First-principles data

1. amorphous InGaZnO4 (cooled at 270 K/ps), In atom (neighbours O at 2.07, 2.16, 2.18, 2.33 and 2.34 Å; H at 1.88 Å; nearest metal Ga at 2.96 Å; 1.88 Å from the defect) at an O vacancy holding one H (charge 0; as H on metal; the missing O was bonded to 2 In and 1 Ga; nearest metals In at 2.0 Å, In at 2.1 Å, Ga at 2.2 Å, Ga at 3.4 Å and In at 3.5 Å): HSE06 on r2SCAN geometries (remark: a learned potential made the glass; the structure isn't a minimum in HSE06; this form is never the stable one in HSE06) net s spin on the atom (in its PAW sphere) 0.031 electrons, net p spin on the atom (in its PAW sphere) 0.036 electrons, net d spin on the atom (in its PAW sphere) 0.010 electrons